Calculated properties

a Σ9(114) grain boundary in Mo with substitutional O at the tight site was studied in r2SCAN meta-GGA, where its E_seg per defect equals -2.06 eV, its specific grain-boundary energy equals 0.546 J m-2, its excess volume equals 0.610 Å and its specific resistance equals 1.054 fΩ m². O2 on O-precovered Pd(111) (θ_O = 3/8 ML, O away from the pair) was studied in the mean of r²SCAN and BEEF-vdW, where its activation energy for O2 dissociation equals 0.66 eV and its ΔE for dissociative adsorption of O2 equals -0.334 eV.